## HfNbCN (Pmma)
SCAN results
volume: 11 Å³/atom

## KNaCdSnS4 (I-4)
DFT-r2SCAN results
remark: doubtful: the cell and its end members may not have kept one structure
energy of mixing from K2CdSnS4 and Na2CdSnS4 in the I-4 structure: -16.59 meV/atom

## CaMgZnAl (F-43m), at 3 GPa
LAK results
volume: 20 Å³/atom

## LaScTe (P4/nmm)
SOGGA results
volume: 27 Å³/atom

## orthorhombic Cu2NiIr (#25)
DFT-PBEsol results
density of states within about 0.2 eV of the Fermi level: 1.201 states/eV per atom
mean Fermi velocity: 2.418 10⁵ m/s
shear modulus (Hill average): 79.92 GPa
Young's modulus (Hill average): 214.2 GPa
Drude plasma energy (mean over directions): 4.963 eV
resistivity times mean free path, ρλ (mean over directions): 7.460 10⁻¹⁶ Ω m²

## Ti2PdAl3 (R-3m), on the lattice of Zr2PdAl3
PBEsol+SOC results
density of states within about 0.2 eV of the Fermi level: 0.849 states/eV per atom
largest spin moment on one atom: 0.668 μB
largest orbital moment on one atom, in size: 0.005 μB

## rhombohedral BiGaCdSe (#160)
DFT (LDA) results
bulk modulus: 50 GPa

## tetragonal ordered Sn0.125Si0.875 (#121)
PBEsol on HSE06 bands with spin–orbit coupling results
remark: doubtful
electron mobility at 300 K (mean over directions): 1333 cm²/(V s)
electron mobility at 300 K (in the basal plane): 1324 cm²/(V s)
electron mobility at 300 K (along c): 1352 cm²/(V s)
electron mobility at 300 K (in the strained plane, on average): 1324 cm²/(V s)
electron mobility at 300 K (normal to the strained plane): 1352 cm²/(V s)
hole mobility at 300 K (mean over directions): 1493 cm²/(V s)

## orthorhombic AuSr2Sb (#38)
DFT-PBEsol results
elastic Debye temperature: 187.0 K

## monoclinic Al2CuSe3I (#8)
DFT-HSE06 results
calculated band gap: 2.4 eV

## tetragonal AgAlTi2 (#123)
DFT-HSE06 results
remark: doubtful: a missing or small moment may come from starting with too little spin, or none; without LO-TO splitting
highest zone-center phonon: 307 cm-1

## orthorhombic PtMo3NbTa3 (#47)
DFT-HSE06 results
formation energy: -0.4 eV/atom

## tetragonal PdPt3 (#139), (001) biaxial strain, ε = +3%
DFT-r2SCAN results
remark: without LO-TO splitting
highest zone-center phonon: 197 cm-1

## tetragonal SnNiBaGe2 (#107)
MACE-MPA-0 (machine-learned potential) results
remark: without LO-TO splitting
highest zone-center phonon: 184 cm-1

## monoclinic ordered Al0.5In0.5Se2 (#12)
r²SCAN+D3(BJ) results
mean distance from In to its 5 nearest neighbours: 2.697 Å
mean distance from Al to its 5 nearest neighbours: 2.554 Å

## Ga2AlP2As (P3m1), +3.6% biaxial strain in the (0001) plane
DFT-PBEsol results
volume: 22 Å³/atom